{"compound": "(Al,Ge):ZrO2, tetragonal P42/nmc, 12.5% Al plus 6.25% Ge cation-site substitution with compensating vacancies on 3.12% of O sites", "system": "zero pressure, one Zr26Al4Ge2O62 SQS", "method": "DFT (LDA)", "remark": "the same calculation in r2SCAN+rVV10 missed its lab check; the polar phase is strongly distorted; the tetragonal cell is distorted, and is tetragonal only on average", "relative energy with respect to the ferroelectric Pca2_1 phase [meV per formula unit]": -119.4}
{"compound": "La-doped antipolar orthorhombic Pbca Hf0.5Zr0.5O2 with 6.25% La on the cation sites and 1.56% charge-compensating O vacancies on the O sites", "system": "zero pressure, one Hf15Zr15La2O63 SQS", "method": "HSE06 on r²SCAN+rVV10 geometries", "remark": "not checked against measurements", "relative energy with respect to the ferroelectric Pca2_1 phase [meV per formula unit]": -3.3}
{"compound": "antipolar orthorhombic (Pbca) ZrO2 with La on 6.25% of the cation sites and compensating vacancies on 1.56% of the O sites, with the dopants filling adjacent cation planes in turn, normal to the polar phase's c axis", "system": "fully relaxed Zr30La2O63 supercell", "method": "HSE06 on r²SCAN+rVV10 geometries", "remark": "not checked against measurements", "relative energy with respect to the ferroelectric Pca2_1 phase [meV per formula unit]": -5.1}
{"compound": "Ta/N co-substituted tetragonal ZrO2 of space group P42/nmc, with Ta on 12.5% of cation sites and N on 6.25% of anion sites", "system": "zero pressure, one Zr28Ta4O60N4 SQS", "method": "DFT-PBEsol", "remark": "the same calculation in r2SCAN+rVV10 missed its lab check", "relative energy with respect to the ferroelectric Pca2_1 phase [meV per formula unit]": 38.8}
{"compound": "non-polar orthorhombic (Pbcn) HfO2 with Ti on 3.12% of the cation sites", "system": "stress-free, one quasi-random Hf31TiO64 cell", "method": "HSE06 on r²SCAN+rVV10 geometries", "remark": "not checked against measurements", "relative energy with respect to the ferroelectric Pca2_1 phase [meV per formula unit]": -14.5}
{"compound": "Mn-doped antipolar orthorhombic Pbca HfO2 with 9.38% Mn on the cation sites and 4.69% charge-compensating O vacancies on the O sites", "system": "zero pressure, one Hf29Mn3O61 SQS", "method": "DFT (r2SCAN)", "remark": "not checked against measurements; the polar phase is strongly distorted", "relative energy with respect to the ferroelectric Pca2_1 phase [meV per formula unit]": -6.6}
{"compound": "La-doped antipolar orthorhombic Pbca HfO2 with 12.5% La on the cation sites and 3.12% charge-compensating O vacancies on the O sites", "system": "zero pressure, one Hf28La4O62 SQS", "method": "DFT (LDA)", "remark": "not checked against measurements", "relative energy with respect to the ferroelectric Pca2_1 phase [meV per formula unit]": -3.1}
{"compound": "(Ga, Nb) co-doped monoclinic ZrO2 (P21/c) with 6.25% Ga and 6.25% Nb on the cation sites", "system": "zero pressure, one Zr28Ga2Nb2O64 SQS", "method": "HSE06 on r²SCAN+rVV10 geometries", "remark": "not checked against measurements", "relative energy with respect to the ferroelectric Pca2_1 phase [meV per formula unit]": -57.7}
{"compound": "Mg-doped antipolar orthorhombic Pbca Hf0.5Zr0.5O2 with 9.38% Mg on the cation sites and 4.69% charge-compensating O vacancies on the O sites", "system": "zero pressure, one Zr15Hf14Mg3O61 SQS", "method": "DFT (LDA)", "remark": "not checked against measurements", "relative energy with respect to the ferroelectric Pca2_1 phase [meV per formula unit]": -15.7}
{"compound": "tetragonal (P42/nmc) Hf0.25Zr0.75O2 with uncompensated O vacancies on 6.25% of the O sites", "system": "zero pressure, one Zr24Hf8O60 SQS", "method": "DFT (r2SCAN)", "remark": "the same calculation in r2SCAN+rVV10 missed its lab check", "relative energy with respect to the ferroelectric Pca2_1 phase [meV per formula unit]": 27.7}
{"compound": "oxygen-deficient antipolar Pbca Hf0.5Zr0.5O2 with cation fractions of 6.25% Gd and 3.12% Ge compensated by vacancies at 1.56% of the oxygen positions", "system": "zero pressure, one Zr15Hf14Gd2GeO63 SQS", "method": "HSE06 on r²SCAN+rVV10 geometries", "remark": "not checked against measurements", "relative energy with respect to the ferroelectric Pca2_1 phase [meV per formula unit]": -1.5}
{"compound": "tetragonal P42/nmc phase of HfO2 with Y on 6.25% of the cation sublattice, 1.56% of O sites vacant for charge compensation and a further 1.56% vacant without compensation", "system": "zero pressure, one Hf30Y2O62 SQS", "method": "HSE06 on r²SCAN+rVV10 geometries", "remark": "the same calculation in r2SCAN+rVV10 missed its lab check; the tetragonal cell is distorted, and is tetragonal only on average", "relative energy with respect to the ferroelectric Pca2_1 phase [meV per formula unit]": 26.7}
{"compound": "Mo:HfO2, tetragonal P42/nmc, 12.5% cation-site substitution with 6.25% cation-site vacancies as charge compensation", "system": "zero pressure, one Hf26Mo4O64 SQS", "method": "HSE06 on r²SCAN+rVV10 geometries", "remark": "the same calculation in r2SCAN+rVV10 missed its lab check; the tetragonal cell is distorted, and is tetragonal only on average", "relative energy with respect to the ferroelectric Pca2_1 phase [meV per formula unit]": -7.3}
{"compound": "orthorhombic Hf0.5Zr0.5O2 (Pbcn, nonpolar) doped with 3.12 cation% Al and 1.56 anion% F", "system": "zero pressure, one Zr16Hf15AlO63F SQS", "method": "HSE06 on r²SCAN+rVV10 geometries", "remark": "not checked against measurements", "relative energy with respect to the ferroelectric Pca2_1 phase [meV per formula unit]": 13.0}
{"compound": "tetragonal (P42/nmc) ZrO2 with Gd on 12.5% of the cation sites, Ti on 6.25% of the cation sites and compensating vacancies on 3.12% of the O sites", "system": "stress-free, one quasi-random Zr26Gd4Ti2O62 cell", "method": "DFT-PBEsol", "remark": "the same calculation in r2SCAN+rVV10 missed its lab check; the polar phase is strongly distorted; the tetragonal cell has distorted in this method", "relative energy with respect to the ferroelectric Pca2_1 phase [meV per formula unit]": -31.0}
{"compound": "tetragonal (P42/nmc) Hf0.5Zr0.5O2 with Be on 9.38% of the cation sites and compensating vacancies on 4.69% of the O sites", "system": "stress-free, one quasi-random Zr15Hf14Be3O61 cell", "method": "DFT-PBEsol", "remark": "the same calculation in r2SCAN+rVV10 missed its lab check", "relative energy with respect to the ferroelectric Pca2_1 phase [meV per formula unit]": -64.9}